First-principles data

With r2SCAN+D3(BJ)-ATM, we obtain for monoclinic Al2GeSiO7 in Cm, #8 a formation energy of -2.8 eV per atom.
With SevenNet-0+D3(BJ) (machine-learned potential), we obtain for trigonal lithium metaniobate a formation energy of -2.5 eV per atom. Experimentally, LiNbO3 (R3c) has a formation enthalpy of -1365.2 kJ/mol (hexagonal, 298 K).
With r²SCAN, we obtain for orthorhombic Hf2TaC3 in Immm, #71 (remark: doubtful: it includes the strain energy of another functional's geometry) a formation energy of -1.1 eV per atom.
With PBEsol, we obtain for orthorhombic HfTaNbC3 in Imm2, #44 a formation energy of -0.8 eV per atom.